DFT results

PBEsol run on tetragonal Pt5Ni3 (space group P4/mmm, no. 123), no spin finished: DOS within ~0.4 eV of EF = 1.768 states/eV per atom, relative energy E_rel (FM-initialized state taken as zero) = 29.09 meV per Ni atom
HSE06+D3(BJ) run on TaNb2MoS8 (space group Pmm2), at 1 GPa finished: DOS within ~0.4 eV of EF = 0.373 states/eV per atom
PBEsol run on Ti4Cr3C2N5 (space group R3m), on the lattice of Hf4Cr3C2N5 finished: DOS within ~0.4 eV of EF = 0.552 states/eV per atom, spin polarization near the Fermi level = 23.38 %, highest spin magnetic moment among all atomic sites = 2.411 μB
GFN1-xTB (tight binding) run on cubic MgTi2O4 (space group Fd-3m, no. 227), +1.2% uniaxial strain along [111] finished: DOS within ~0.4 eV of EF = 1.110 states/eV per atom, elastic strain energy = 0.663 meV/atom, axial stress under uniaxial loading (tensile positive) = 1.851 GPa
HSE06 run on orthorhombic ScRhSi (space group Pnma, no. 62) finished: DOS within ~0.4 eV of EF = 0.248 states/eV per atom
r2SCAN+rVV10 run on Hf9Pd11 (space group I4/m), at 4 GPa finished: DOS within ~0.4 eV of EF = 0.631 states/eV per atom
r2SCAN+rVV10 run on orthorhombic NbTa5Mo6 (space group Immm, no. 71) finished: DOS within ~0.4 eV of EF = 0.731 states/eV per atom
r2SCAN run on monoclinic Zr4Ti4CuAg3 (space group Cm, no. 8), +3% biaxial strain in the (010) plane, other dimensions held finished: DOS within ~0.4 eV of EF = 0.809 states/eV per atom, elastic strain energy = 24.09 meV/atom, average in-plane stress (tensile positive) = 6.552 GPa
r2SCAN+SOC run on orthorhombic In7Pb5 (space group Pmm2, no. 25), +2.25% biaxial strain in the (001) plane, other dimensions held finished: DOS within ~0.4 eV of EF = 0.466 states/eV per atom, average in-plane stress (tensile positive) = 1.742 GPa
PBEsol run on tetragonal ordered Pt5Al0.5Ga0.5As (space group I4/mmm, no. 139) finished: DOS within ~0.4 eV of EF = 0.224 states/eV per atom, Hill shear modulus = 72.94 GPa, polycrystalline Young's modulus (Hill) = 197.6 GPa, elastic tensor component C11 = 365.8 GPa, elastic tensor component C12 = 133.2 GPa, elastic tensor component C13 = 189.3 GPa
BLYP run on monoclinic Pb5Ge4Si7 (space group Pm, no. 6), +1.8% shear strain between [010] and [001] finished: DOS within ~0.4 eV of EF = 0.220 states/eV per atom
r2SCAN run on pyrochlore Bi2Ir2O7, +0.75% biaxial strain in the (111) plane finished: DOS within ~0.4 eV of EF = 0.338 states/eV per atom, elastic strain energy = 1.327 meV/atom, average in-plane stress (tensile positive) = 2.506 GPa